DFT results

Crystal & Symmetry & Functional & Result \\
\hline
CaRh$_{3}$ZnSi & P$\bar{6}$m2 & r²SCAN & distance between the nearest rhodium and silicon atoms 2.40 Å; distance between the nearest rhodium and zinc atoms 2.46 Å; distance between the nearest calcium and zinc atoms 3.26 Å \\
C10H18CaCl2F2N2O4 & P21 & r2SCAN+rVV10 & distance between the nearest carbon and nitrogen atoms 1.32 Å; distance between the nearest hydrogen and chlorine atoms 2.15 Å; distance between the nearest calcium and oxygen atoms 2.27 Å \\